Computed values

When La$_{2}$Ru$_{3}$ intermetallic in Fdd2, No. 43 is calculated with r²SCAN, the ⟨V$_{Bader}$⟩(La) is 22.5 Å^3 and the ⟨V$_{Bader}$⟩(Ru) is 22.2 Å^3.